DFT results

Calculations on interstitial Zn in α-Ga2O3 (space group R-3c) (charge +2, no free-carrier scattering, 1e20 defects/cm³, 300 K, relaxation-time approximation) with PBEsol (partly with r2SCAN force constants) + T-matrix and Boltzmann transport (remark: the same calculation in r2SCAN missed its lab check on dopants that give free carriers; the defect's scattering is probably a little low) yield a ν at 50% cumulative κL of 2.2 THz and a phonon MFP Λ at κ_cum/κL = 50% of 58 nm. With HSE06 (partly with r2SCAN force constants) + T-matrix and Boltzmann transport, we obtain for substitutional Zr on the B site in c-boron nitride (RTA solution at 300 K, charge-neutral centers with 1 unpaired electron, N_def = 1×10^20 cm^-3) (remark: the same calculation in r2SCAN missed its lab check; leaves out scattering by the defect's spin or reorientation; from a small supercell, whose images affect the defect strongly; the force constants are rough) a ν at 50% cumulative κL of 12 THz and a phonon MFP Λ at κ_cum/κL = 50% of 80 nm. Calculations on interstitial Pt in diamond-cubic Ge (space group Fd-3m) (neutral, 1e20 defects/cm³, 300 K, relaxation-time approximation) with HSE06 (partly with r2SCAN force constants) + T-matrix and Boltzmann transport (remark: the same calculation in r2SCAN missed its lab check; from a small supercell, whose images affect the defect strongly; rough, as an atom is too loosely held to be harmonic) yield a ν at 50% cumulative κL of 0.86 THz and a phonon MFP Λ at κ_cum/κL = 50% of 530 nm. Calculations on Sb on Zn's site in wurtzite ZnO (space group P63mc) (charge +2, 1 unpaired electron, no free-carrier scattering, 1e20 defects/cm³, 300 K, relaxation-time approximation) with PBEsol (partly with r2SCAN force constants) + T-matrix and Boltzmann transport (remark: the same calculation in r2SCAN missed its lab check on dopants that give free carriers; the defect's scattering is probably a little low; leaves out scattering by the defect's spin or reorientation) yield a ν at 50% cumulative κL of 2.3 THz and a phonon MFP Λ at κ_cum/κL = 50% of 35 nm. Calculations on an interstitial B atom in IGZO (ZnInGaO4) (space group R3m) (single-mode RTA at T = 300 K, ordered approximant, net defect charge +3 e, 1×10²⁶ defects/m³, e-ph scattering omitted) with r2SCAN + T-matrix and Boltzmann transport (remark: this method missed its lab check on dopants that give free carriers; the defect's scattering is probably a little low; the real, disordered material conducts heat much less well) yield a ν at 50% cumulative κL of 1.2 THz and a phonon MFP Λ at κ_cum/κL = 50% of 290 nm. Calculations on N on O's site in monoclinic HfO2 (space group P21/c) (threefold O site, charge +4, 1 unpaired electron, N relaxed off the site, like an interstitial beside a vacancy, no free-carrier scattering, 1e20 defects/cm³, 300 K, relaxation-time approximation) with r2SCAN + T-matrix and Boltzmann transport (remark: this method missed its lab check on dopants that give free carriers; the defect's scattering is probably a little low; leaves out scattering by the defect's spin or reorientation; the host's anharmonic force constants fit less well than usual) yield a ν at 50% cumulative κL of 2.0 THz and a phonon MFP Λ at κ_cum/κL = 50% of 37 nm. Calculations on substitutional S on the Ge site in zincblende GeSi (RTA, T = 300 K, defect concentration 1×10²⁰ cm⁻³, charge state 0, ordered model) with r2SCAN + T-matrix and Boltzmann transport (remark: this method missed its lab check; rough, as its electronic state depends on the k-points; the real, disordered material conducts heat much less well; rough, as a distortion around the defect is nearly unstable; sensitive to a small gap between the defect's levels) yield a ν at 50% cumulative κL of 3.0 THz and a phonon MFP Λ at κ_cum/κL = 50% of 34 nm.